Calculations on an O atom (bonded to 2 In and 1 Ga; 2.94 Å from the defect) at an O vacancy holding one H (charge -1; as H on metal; the missing O was bonded to 3 In and 1 Zn; nearest metals In at 2.0 Å, Zn at 2.4 Å, In at 2.4 Å, In at 2.5 Å and Zn at 2.9 Å) in amorphous In-Ga-Zn oxide (In:Ga:Zn = 2:1:3) with LAK on r2SCAN geometries (remark: such values missed their lab check; a learned potential made the glass; metals trap two of the electrons, and in HSE06 such forms are almost never as stable as charge +1; includes a lasting rearrangement of the glass) yield a ¹⁷O quadrupole coupling C_Q (eQV_zz/h) of 4.90 MHz.

Calculations on an O atom (bonded to 2 In and 2 Ga; 3.68 Å from the defect) at an O vacancy (charge 0; the missing O was bonded to 4 In; nearest metals In at 1.7 Å, In at 2.2 Å, In at 2.4 Å, In at 2.8 Å and In at 3.3 Å) in amorphous indium-gallium oxide (3:1 In:Ga) with LAK on r2SCAN geometries (remark: such values missed their lab check; a learned potential made the glass; it may ionize in a larger cell) yield a ¹⁷O quadrupole coupling C_Q (eQV_zz/h) of -2.36 MHz.

With LAK on r2SCAN geometries, we obtain for an O atom (bonded to 2 Ga and 2 Zn; 2.76 Å from the defect) at interstitial H (charge -1; as H on metal; nearest metals Ga at 1.5 Å, Zn at 2.4 Å, Ga at 2.5 Å, Ga at 2.9 Å and Ga at 3.3 Å) in amorphous gallium-zinc oxide (2:1 Ga:Zn) (remark: such values missed their lab check; a learned potential made the glass; usually not the lowest form at this charge) a ¹⁷O quadrupole coupling C_Q (eQV_zz/h) of 2.33 MHz.

Calculations on an O atom (bonded to 3 In and 1 Ga; 3.46 Å from the defect) at an O vacancy holding two H (charge +2; as one H on metal and a hydroxyl; the missing O was bonded to 2 In and 2 Ga; nearest metals Ga at 1.7 Å, In at 2.3 Å, In at 2.4 Å, Ga at 2.6 Å and In at 3.5 Å) in amorphous In-Ga-Zn oxide (In:Ga:Zn = 3:2:1) with r2SCAN (remark: such values missed their lab check; a learned potential made the glass) yield a ¹⁷O quadrupole coupling C_Q (eQV_zz/h) of 2.82 MHz and a quadrupole asymmetry parameter η of 0.68.

With LAK on r2SCAN geometries, we obtain for an O atom (bonded to 1 In, 1 Ga and 1 Zn; 2.18 Å from the defect) at interstitial H (charge +1; as a hydroxyl; nearest metals Zn at 2.5 Å, In at 2.7 Å, Zn at 2.7 Å, In at 2.8 Å and Ga at 3.1 Å) in amorphous 2:3:1 indium-gallium-zinc oxide (remark: such values missed their lab check; a learned potential made the glass; includes a lasting rearrangement of the glass) a ¹⁷O quadrupole coupling C_Q (eQV_zz/h) of 5.10 MHz.

With LAK on r2SCAN geometries, we obtain for an O atom (bonded to 4 Zn; 2.82 Å from the defect) at an O vacancy holding one H (charge -1; as H on metal; the missing O was bonded to 4 Zn; nearest metals Zn at 1.6 Å, Zn at 1.8 Å, Zn at 1.8 Å, Zn at 2.5 Å and Zn at 3.4 Å) in amorphous Ga-Zn oxide (Ga:Zn = 1:5) (remark: such values missed their lab check; a learned potential made the glass; metals trap two of the electrons, and in HSE06 such forms are almost never as stable as charge +1) a ¹⁷O quadrupole coupling C_Q (eQV_zz/h) of -2.96 MHz.

Calculations on an O atom (bonded to 4 In; to 4 In and 1 Ga without the defect; 3.65 Å from the defect) at interstitial H (charge +1; as a hydroxyl; nearest metals In at 2.3 Å, In at 2.6 Å, In at 2.7 Å, In at 2.7 Å and Ga at 3.0 Å) in amorphous indium-gallium oxide (2:1 In:Ga) with r2SCAN (remark: such values missed their lab check; a learned potential made the glass) yield a ¹⁷O quadrupole coupling C_Q (eQV_zz/h) of 1.74 MHz and a quadrupole asymmetry parameter η of 0.70.

Calculations on an O atom (bonded to 3 Ga at 1.83 to 1.99 Å) in amorphous In-Ga-Zn oxide (In:Ga:Zn = 1:4:1) (defect-free, quenched sample 7) with LAK on r2SCAN geometries (remark: such values missed their lab check; a learned potential made the glass) yield a ¹⁷O quadrupole coupling C_Q (eQV_zz/h) of -4.56 MHz.

With LAK on r2SCAN geometries, we obtain for an O atom (bonded to 3 In at 1.97 to 2.20 Å) in amorphous 10:1:1 indium-gallium-zinc oxide (pristine structure from quench run 5) (remark: such values missed their lab check; a learned potential made the glass) a ¹⁷O quadrupole coupling C_Q (eQV_zz/h) of 3.50 MHz.

Calculations on an O atom (bonded to 2 In and 2 Zn; 3.16 Å from the defect) at interstitial H (charge -1; as H on metal; nearest metals Zn at 1.7 Å, Zn at 1.7 Å, Zn at 2.9 Å, Zn at 3.1 Å and Zn at 3.2 Å) in amorphous indium-zinc oxide (1:5 In:Zn) with HSE06 on r2SCAN geometries (remark: such values missed their lab check; a learned potential made the glass; usually not the lowest form at this charge; the sign means little, as η is near 1) yield a ¹⁷O quadrupole coupling C_Q (eQV_zz/h) of 2.61 MHz.

With HSE06 on r2SCAN geometries, we obtain for an O atom (bonded to 3 In and 1 Zn; 2.87 Å from the defect) at interstitial H (charge +1; as a hydroxyl; nearest metals Zn at 2.4 Å, In at 2.5 Å, Zn at 2.5 Å, In at 2.9 Å and Zn at 3.1 Å) in amorphous indium-zinc oxide (2:1 In:Zn) (remark: such values missed their lab check; a learned potential made the glass) a ¹⁷O quadrupole coupling C_Q (eQV_zz/h) of 3.63 MHz.

With r2SCAN, we obtain for an O atom (bonded to 2 Ga; 2.68 Å from the defect) at an O vacancy holding one H (charge +1; as H on metal; the missing O was bonded to 3 Ga; nearest metals Ga at 1.6 Å, Ga at 2.0 Å, Ga at 3.0 Å, Ga at 3.1 Å and Zn at 3.3 Å) in amorphous gallium-zinc oxide (5:1 Ga:Zn) (remark: such values missed their lab check; a learned potential made the glass; includes a lasting rearrangement of the glass) a ¹⁷O quadrupole coupling C_Q (eQV_zz/h) of -5.13 MHz and a quadrupole asymmetry parameter η of 0.62.

With HSE06 on r2SCAN geometries, we obtain for an O atom (bonded to 2 Ga and 1 Zn; 2.91 Å from the defect) at an O vacancy (charge 0; the missing O was bonded to 2 Ga and 1 Zn; nearest metals Zn at 1.5 Å, Ga at 1.6 Å, Ga at 2.5 Å, Zn at 3.0 Å and Ga at 3.3 Å) in amorphous gallium-zinc oxide (1:1 Ga:Zn) (remark: such values missed their lab check; a learned potential made the glass) a ¹⁷O quadrupole coupling C_Q (eQV_zz/h) of 4.65 MHz.

With HSE06 on r2SCAN geometries, we obtain for an O atom (bonded to 4 Zn; 3.69 Å from the defect) at an O vacancy (charge 0; the missing O was bonded to 1 Ga and 3 Zn; nearest metals Zn at 1.5 Å, Ga at 1.6 Å, Zn at 2.0 Å, Zn at 2.7 Å and Zn at 3.5 Å) in amorphous 1:3:6 indium-gallium-zinc oxide (remark: such values missed their lab check; a learned potential made the glass) a ¹⁷O quadrupole coupling C_Q (eQV_zz/h) of 2.12 MHz.

Calculations on an O atom (bonded to 2 Ga and 2 Zn; 2.58 Å from the defect) at interstitial H (charge -1; as H on metal; nearest metals Zn at 1.6 Å, Zn at 1.7 Å, Ga at 2.7 Å, Zn at 3.0 Å and Ga at 3.5 Å) in amorphous Ga-Zn oxide (Ga:Zn = 1:2) with HSE06 on r2SCAN geometries (remark: such values missed their lab check; a learned potential made the glass; usually not the lowest form at this charge; includes a lasting rearrangement of the glass) yield a ¹⁷O quadrupole coupling C_Q (eQV_zz/h) of -2.20 MHz.

Calculations on an O atom (bonded to 1 In and 4 Zn; 2.67 Å from the defect) at an O vacancy holding one H (charge +1; as H on metal; the missing O was bonded to 3 Zn; nearest metals Zn at 1.7 Å, Zn at 1.8 Å, Zn at 2.7 Å, Zn at 2.9 Å and Zn at 3.2 Å) in amorphous In-Zn oxide (In:Zn = 1:2) with HSE06 on r2SCAN geometries (remark: such values missed their lab check; a learned potential made the glass) yield a ¹⁷O quadrupole coupling C_Q (eQV_zz/h) of -1.60 MHz.

Calculations on an O atom (bonded to 3 Ga; 2.51 Å from the defect) at an O vacancy holding two H (charge 0; as two H on metals; the missing O was bonded to 1 In and 2 Ga; nearest metals Ga at 1.6 Å, Ga at 2.1 Å, In at 2.4 Å, Ga at 3.2 Å and Ga at 3.6 Å) in amorphous indium-gallium oxide (1:5 In:Ga) with LAK on r2SCAN geometries (remark: such values missed their lab check; a learned potential made the glass) yield a ¹⁷O quadrupole coupling C_Q (eQV_zz/h) of 3.82 MHz.

With r2SCAN, we obtain for an O atom (bonded to 4 In; to 3 In without the defect; 2.93 Å from the defect) at an O vacancy holding one H (charge -1; as H on metal; the missing O was bonded to 2 In and 2 Zn; nearest metals In at 1.6 Å, In at 2.0 Å, Zn at 2.1 Å, Zn at 3.2 Å and Zn at 3.5 Å) in amorphous 5:1:3 indium-gallium-zinc oxide (remark: such values missed their lab check; a learned potential made the glass; metals trap two of the electrons, and in HSE06 such forms are almost never as stable as charge +1) a ¹⁷O quadrupole coupling C_Q (eQV_zz/h) of 1.49 MHz and a quadrupole asymmetry parameter η of 0.43.

With LAK on r2SCAN geometries, we obtain for an O atom (bonded to 2 In and 2 Zn; 3.17 Å from the defect) at an O vacancy (charge +2; the missing O was bonded to 2 In and 1 Zn; nearest metals Zn at 2.3 Å, In at 2.3 Å, In at 2.5 Å, Zn at 3.0 Å and Zn at 3.1 Å) in amorphous indium-zinc oxide (5:1 In:Zn) (remark: such values missed their lab check; a learned potential made the glass; the sign means little, as η is near 1) a ¹⁷O quadrupole coupling C_Q (eQV_zz/h) of 0.96 MHz.

With LAK on r2SCAN geometries, we obtain for an O atom (bonded to 2 In and 2 Zn at 1.99 to 2.21 Å) in amorphous indium-zinc oxide (1:3 In:Zn) (pristine structure from quench run 6) (remark: such values missed their lab check; a learned potential made the glass) a ¹⁷O quadrupole coupling C_Q (eQV_zz/h) of 3.23 MHz.

Calculations on an O atom (bonded to 3 Ga; 2.86 Å from the defect) (the higher in coupling of 2 such) at interstitial H (charge +1; as a hydroxyl; nearest metals Ga at 2.3 Å, Ga at 2.4 Å, Ga at 2.4 Å, Ga at 2.5 Å and Ga at 2.9 Å) in amorphous-phase Ga2O3 with LAK on r2SCAN geometries (remark: such values missed their lab check; a learned potential made the glass) yield a ¹⁷O quadrupole coupling C_Q (eQV_zz/h) of 4.89 MHz.

With r2SCAN, we obtain for an O atom (bonded to 2 Ga and 1 Zn; 3.89 Å from the defect) at an O vacancy holding one H (charge +1; as H on metal; the missing O was bonded to 2 In, 1 Ga and 1 Zn; nearest metals Zn at 2.0 Å, In at 2.2 Å, In at 2.3 Å, Ga at 2.5 Å and In at 3.3 Å) in amorphous 1:2:1 indium-gallium-zinc oxide (remark: such values missed their lab check; a learned potential made the glass) a ¹⁷O quadrupole coupling C_Q (eQV_zz/h) of 4.96 MHz and a quadrupole asymmetry parameter η of 0.36.

With LAK on r2SCAN geometries, we obtain for an O atom (bonded to 1 Ga and 2 Zn at 1.82 to 1.98 Å) in amorphous 1:1:4 indium-gallium-zinc oxide (pristine structure from quench run 6) (remark: such values missed their lab check; a learned potential made the glass) a ¹⁷O quadrupole coupling C_Q (eQV_zz/h) of 4.41 MHz.

Calculations on an O atom (bonded to 1 In, 1 Ga and 2 Zn; 2.49 Å from the defect) at an O vacancy (charge 0; the missing O was bonded to 2 In and 2 Ga; nearest metals In at 1.9 Å, Ga at 2.1 Å, Ga at 2.2 Å, In at 2.4 Å and Zn at 2.9 Å) in amorphous In-Ga-Zn oxide (In:Ga:Zn = 2:1:2) with r2SCAN (remark: such values missed their lab check; a learned potential made the glass; it may ionize in a larger cell; the sign means little, as η is near 1) yield a ¹⁷O quadrupole coupling C_Q (eQV_zz/h) of 2.46 MHz and a quadrupole asymmetry parameter η of 0.99.

With HSE06 on r2SCAN geometries, we obtain for an O atom (bonded to 2 Ga and 1 Zn; 2.05 Å from the defect) at interstitial H (charge +1; as a hydroxyl; nearest metals Zn at 2.6 Å, In at 2.6 Å, In at 2.7 Å, Zn at 2.9 Å and Ga at 3.2 Å) in InGaZnO4 quenched into the amorphous state at 270 K ps⁻¹ (remark: such values missed their lab check; a learned potential made the glass; includes a lasting rearrangement of the glass; the sign means little, as η is near 1) a ¹⁷O quadrupole coupling C_Q (eQV_zz/h) of 4.37 MHz.

With HSE06 on r2SCAN geometries, we obtain for an O atom (bonded to 1 In, 1 Ga and 1 Zn; to 2 In, 1 Ga and 1 Zn without the defect; 3.11 Å from the defect) at an O vacancy holding one H (charge +1; as H on metal; the missing O was bonded to 4 In; nearest metals In at 2.1 Å, In at 2.3 Å, In at 2.5 Å, In at 2.6 Å and Ga at 3.3 Å) in amorphous 4:1:1 indium-gallium-zinc oxide (remark: such values missed their lab check; a learned potential made the glass) a ¹⁷O quadrupole coupling C_Q (eQV_zz/h) of 4.71 MHz.

Calculations on an O atom (bonded to 2 In and 1 Ga; 3.24 Å from the defect) at an O vacancy (charge +2; the missing O was bonded to 1 In and 3 Ga; nearest metals Ga at 1.8 Å, Ga at 2.3 Å, In at 2.8 Å, Ga at 3.2 Å and Ga at 3.5 Å) in amorphous indium-gallium oxide (1:2 In:Ga) with LAK on r2SCAN geometries (remark: such values missed their lab check; a learned potential made the glass) yield a ¹⁷O quadrupole coupling C_Q (eQV_zz/h) of 5.79 MHz.

With r2SCAN, we obtain for an O atom (bonded to 3 In; 3.32 Å from the defect) at an O vacancy with one H 3.3 Å away (charge -1; as H on metal; the missing O was bonded to 3 In; the metals nearest to the vacant site are In at 1.4 Å, In at 1.9 Å, In at 2.3 Å, In at 3.1 Å and In at 3.8 Å) in amorphous-phase In2O3 (remark: such values missed their lab check; a learned potential made the glass; metals trap two of the electrons, and in HSE06 such forms are almost never as stable as charge +1) a ¹⁷O quadrupole coupling C_Q (eQV_zz/h) of 4.24 MHz and a quadrupole asymmetry parameter η of 0.72.

Calculations on an O atom (neighbours Ga at 1.87 Å (which has 4 O), Zn at 2.13 Å (5 O), Ga at 2.19 Å (5 O), In at 2.26 Å (6 O); 2.6 Å from the defect) at an O vacancy (charge +2; the missing O was bonded to 1 In and 2 Ga; nearest metals In at 2.2 Å, Ga at 2.4 Å, Ga at 2.8 Å, Ga at 2.9 Å and Zn at 3.0 Å) in amorphous 1:3:2 indium-gallium-zinc oxide with r2SCAN (remark: such values missed their lab check; a learned potential made the glass) yield a ¹⁷O quadrupole coupling C_Q (eQV_zz/h) of -3.74 MHz and a quadrupole asymmetry parameter η of 0.31.

With LAK on r2SCAN geometries, we obtain for an O atom (bonded to 2 In and 1 Ga at 1.88 to 2.15 Å) in amorphous indium-gallium oxide (1:1 In:Ga) (pristine structure from quench run 6) (remark: such values missed their lab check; a learned potential made the glass) a ¹⁷O quadrupole coupling C_Q (eQV_zz/h) of 4.07 MHz.